First-principles data

WTaSi₂C₄ (space group P3m1) by r2SCAN -> average volume per atom 11.8 Å3/atom